PET-OMat-S (machine-learned potential) predicts that Sr2FeWO6 (Fm-3m) has a lowest zone-centre optic mode frequency (negative when imaginary) of -116.7 cm⁻¹.
HSE06 predicts that Ge5Si3 (Cm) (-2% biaxial strain in the (010) plane) has a lowest zone-centre optic mode frequency (negative when imaginary) of 72.26 cm⁻¹.